Simulation summary

Within DFT (PBEsol), a Ga_In center in Ca8PtIn2 (P-1, #2) (1/6 substitution) is found to have a density of states within about 0.4 eV of the Fermi energy of 0.748 states/eV per atom.
Within DFT (r2SCAN), an Ag_Mg center (next to 2 Al, 2 In and 8 Mg) in Mg6InAl (P4/mmm, #123) (16.7% Ag doping) is found to have an a-axis lattice constant of 4.329 Å, a c lattice constant of 8.703 Å, a mean distance between the dopant and its 12 nearest neighbours of 3.033 Å and a relative change in volume per atom of -5.125 %.
Within HISS+SOC, AgAlO2 (100) (Pna2_1, #33) (5.3 Å thin film) is found to have an E_vac − E_VBM of 6.69 eV.
Within DFT (r2SCAN), CoAg2Ni6Cu6 (Fmm2, #42) is found to have a V/N of 11.9 Å^3/atom.
Within DFT (PBEsol), CrTiZrN3 (I4mm, #107) is found to have a density of states within about 0.4 eV of the Fermi energy of 0.383 states/eV per atom, a spin polarization ratio near the Fermi energy of -6.50 % and a maximum atom-resolved spin moment of 2.056 μ_B.
Within DFT (r2SCAN), the (10-10) surface of TaWN (P31m) (4.5 Å film) is found to have a specific surface energy of 2.67 J/m^2.
Within MS-PBEl, a V_Si^0 center (site 1 of 2) in Mg2Si (P-62m, #189) (54-site supercell, μ_Mg at the Mg-rich limit) (remark: doubtful: it includes the strain energy of another functional's geometry) is found to have a defect formation enthalpy ΔHf of 0.99 eV.
FeGa2Al6 (10-10) (P-62m, #189) (6.1 Å thin film) was studied in SevenNet-l3i5 (machine-learned potential), where its specific surface energy equals 0.65 J/m^2.
VWFe2 (110) (P4/mmm, #123) (3.9 Å thin film) was studied in PBEsol+SOC (remark: doubtful), where its density of states within about 0.2 eV of the Fermi energy equals 1.094 states/eV per atom, its maximum atom-resolved spin moment equals 0.999 μ_B and its max. abs. orbital moment on a single atom equals 0.036 μ_B.
The (100) surface of Zr4N5 (I4/m) (10.8 Å film) was studied in DFT (r2SCAN), where its calculated band gap equals 0.00 eV.
Within DFT (PBEsol), YScPd2 (P4/mmm, #123) is found to have a lowest optical-branch frequency at the BZ center (negative for an imaginary mode) of 90.87 cm-1.
Cr6AlGe (Pm-3, #200) was studied in N12, where its density of states within about 0.4 eV of the Fermi energy equals 0.745 states/eV per atom.
Within HISS+SOC, Zn3SeTe2 (010) (Cc, #9) (12.6 Å thin film) is found to have a calculated lowest direct band-gap energy E_dir of 2.610 eV.
Within hybrid DFT (HSE06), a V_Ca^0 center in CaLaAsSe (R3m, #160) (28-atom supercell) is found to have a calculated width of the largest electronic gap close to EF of 0.791 eV, a calculated HOMO-LUMO gap of 0.497 eV, a total spin magnetic moment of the cell of 2 μ_B and a maximum atom-resolved spin moment of 0.408 μ_B.
Within DFT (PBEsol), TiRhPtCu (P-1, #2) is found to have a compression modulus of 232 GPa.
Within AM05, HfTiBi (Pnma, #62) is found to have a density of states within about 0.4 eV of the Fermi energy of 0.833 states/eV per atom.
2H delafossite CuAlO2 was studied in MS0, where its calculated width of the largest electronic gap close to EF equals 2.098 eV and its calculated HOMO-LUMO gap equals 2.098 eV.
Fe10B4GaGe (I422, #97) was studied in DFT (PBEsol), where its enthalpy of formation equals -0.27 eV atom⁻¹.
Within DFT (r2SCAN), V4Co5 (I4/mmm, #139) is found to have an a-axis lattice constant of 7.631 Å, a c lattice constant of 3.489 Å, a ρ_calc of 8.147 g cm⁻³, an average distance from each atom to its closest neighbor of 2.412 Å and an average distance d_avg from Co to the 12 nearest atoms of 2.487 Å.
Ag2TeS3 (Cc, #9) was studied in TPSS (remark: doubtful), where its directionally averaged hole effective mass (harmonic mean) equals 1.911 m_e.
Ge substituting for As in Ag2AlAsS4 (P1) (1 in 4) was studied in DFT (PBEsol), where its a-axis lattice constant equals 5.142 Å, its b equals 5.905 Å, its c lattice constant equals 6.461 Å, its mean distance between the dopant and its 4 nearest neighbours equals 2.403 Å and its relative change in volume per atom equals 0.737 %.
A V_Br^0 center (site 2 of 2) in CsCuBr3 (I4/mmm, #139) (30 atoms per supercell, pure elements as reference) was studied in DFT (r2SCAN), where its defect formation enthalpy ΔHf equals 0.78 eV.
Within DFT (r2SCAN), a Fe_Mn center (9-fold site) in Ca2Mn2O2SSe (P1, #1) (1/8 substitution) is found to have a total spin magnetic moment of the cell of 1 μ_B and a maximum atom-resolved spin moment of 3.952 μ_B.
IrO2 (Pa-3, #205) was studied in DFT (PBEsol), where its density of states within about 0.4 eV of the Fermi energy equals 0.610 states/eV per atom.